Calculated properties

bare Ru(0001), ordered monolayer of the phosphonic acid C12H24F3O3P (R-PO(OH)2 → RPO3H* + ½ H2, R = 12,12,12-trifluorododecyl); rev-vdW-DF2 (remark: this kind of calculation missed its lab check); packing density with the lowest energy per molecule (out of 3.17, 3.97 and 4.54): 4.54 molecules/nm²
Hf3Ge2 in P4/mbm, No. 127, DFT-r2SCAN optimised crystal structure; DFT-PBEsol; ballistic conductance per area (across the (001) plane): 0.555 ×10¹⁵ S/m²; ballistic conductance per area (across the (100) plane): 0.462 ×10¹⁵ S/m²; ballistic conductance per area (across the (110) plane): 0.438 ×10¹⁵ S/m²; ballistic conductance per area (across the (101) plane): 0.551 ×10¹⁵ S/m²; ballistic conductance per area (across the (111) plane): 0.538 ×10¹⁵ S/m²